Ag2CuSiO4 (space group I-4)
functional: HSE
net magnetic moment μ: 0.1 μ_B/atom